DFT results

PBEsol predicts that Mg6In2N (Fm-3m, #225) has a minimum optical phonon frequency ω_min at the Γ point (imaginary modes negative) of 85.54 cm⁻¹, a dimensionless electron–phonon coupling λel-ph of 0.401 and an electronic mean free path at room temperature of 9.695 nm.

N12 gives ScZrRuPt (I-4m2, #119) a D(E) averaged from about 0.4 eV below to about 0.4 eV above EF of 0.715 states/eV per atom.